reaction SiN(CH3)2* → N(CH3)2* + Si* on Si-terminated C54-TiSi2(111)
functional: r2SCAN+rVV10//rev-vdW-DF2
remark: not checked against measurements; the surface itself rearranges
Δ$_r$E for separately adsorbed species: -0.23 eV

aniline adsorbed on TiN(111), with a full layer of O in the places of the next N, coverage 1.08 per nm², intact
functional: vdW-DF2
remark: not checked against measurements; an idealized termination; a bond of the surface opens
ΔE$_{ads}$ (negative means binding): -1.12 eV

InGaZnO$_4$ in the amorphous phase, O atom (bonded to 2 Ga and 1 Zn at 1.84 to 1.91 Å), defect-free, quenched sample 7
functional: LAK on r2SCAN geometries
remark: such values missed their lab check; a learned potential made the glass
C_Q(¹⁷O): 4.05 MHz

Ge–O bond scission in GeCl$_3$-OGeH$_3$, a molecular model of GeO$_2$, via acidic hydrolysis with H$_3$O⁺ in water, 3 further explicit waters, etchant at 1 mol/L, associative path
functional: ωB97M-V/SMD//B3LYP-D4
remark: this method missed its lab check
gas-phase electronic contribution to the activation free energy at 25 °C: -3.1 kJ/mol
solvation part of ΔG$_{act}$ (continuum model, T = 25 °C): 0.6 kJ/mol
zero-point energy contribution to the Gibbs free energy of activation at 25 °C: 7.8 kJ/mol
thermal enthalpy term in the activation free energy at 25 °C: -4.9 kJ/mol
entropic contribution (−TΔS‡) to the Gibbs free energy of activation at 25 °C: 66.3 kJ/mol

α-cristobalite SiO2(101) with 4.9 single silanols per nm², Hf atom (in C6H20HfN3O3Zr; bonded to 3 O, and to 2 O of the surface) of the adsorbed product of the step Hf-O-H* + Zr(NMe2)4 → Hf-O-Zr(NMe2)3* + HNMe2 (earlier: HfCl4 binds at O-H and loses Cl as HCl, then H2O replaces the grafted group's Cl with OH, releasing HCl (three times)), coverage 0.61 per nm²
functional: PBEsol ΔSCF on r2SCAN+rVV10 geometries
remark: not checked against measurements; the product may have lower forms; less sure, as electrons probably drifted into a level that the hole pulls down; less sure for a transition metal in a compound
Hf 4f7/2 core-level shift with respect to Hf bound to 4 Cl atoms in gaseous HfCl$_4$: -1.84 eV

amorphous InGaZnO_x (In/Ga/Zn molar ratio 3/1/2), O atom (bonded to 3 In and 1 Zn; to 2 In and 1 Zn without the defect; 3.06 Å from the defect) at an O vacancy holding one H (charge +1; as H on metal; the missing O was bonded to 3 In and 1 Ga; nearest metals In at 2.0 Å, In at 2.2 Å, In at 2.3 Å, Ga at 2.8 Å and Zn at 3.2 Å)
functional: r²SCAN
remark: not checked against measurements; a learned potential made the glass; without the cell's charged background, about 0.2 eV higher per unit of positive charge; with the core hole its sign may differ
O 1s XPS binding energy shift (initial-state approximation) referenced to the mean of all O sites in the defect-free film: 0.07 eV
O 1s binding energy shift without final-state effects, relative to the same atom in the absence of the defect: 0.02 eV

TaF5 adsorbed on bare Cu(111), coverage 1.14 per nm², intact
functional: r2SCAN+rVV10
E$_{def}$,surf: 0.02 eV
deformation energy of the adsorbate: 0.60 eV
adsorbate-surface interaction energy E$_{int}$ at the adsorbed geometry: -1.27 eV
nonlocal dispersion contribution to the adsorption energy: -0.40 eV
adsorption ΔZPE: -0.01 eV
highest-frequency harmonic mode of the adsorbate: 692 cm-1

Mo((CH$_3$)$_3$CN)* → Mo* + (CH$_3$)$_3$CN* on Mo(321)
functional: optB88-vdW//rev-vdW-DF2
remark: the same calculation in rev-vdW-DF2 missed its lab check
activation energy from the adsorbed reactant: 0.61 eV